compound; symmetry; system; functional; adsorption energy of CH3 by RPBE [eV]
LaCu2P2; I4/mmm; (103) surface; RPBE; 0.43
LaCo2As2; I4/mmm; (001) surface; RPBE; 0.45
Cu2As; P4/nmm; (100) surface; RPBE; 0.85